When defect chalcopyrite zinc gallium sulfide is calculated with PBE, the calculated bandgap is 2.19 eV.
When Ba2TiSnO6 (Fm-3m) (at 4 GPa) is calculated with PET-OMat-S (machine-learned potential) (remark: without LO-TO splitting), the highest Γ-point phonon frequency is 740 cm-1.
We ran PBE on TiVC2 (P4/mmm) (remark: without LO-TO splitting) and found that its highest Γ-point phonon frequency is 676 cm-1.
We ran SevenNet-0 (machine-learned potential) on chromium(III) vanadate (#109) ([100]–[001] shear strain: +0.75%) and found that its strain energy is -0.911 meV per atom and its shearing stress is -0.045 GPa.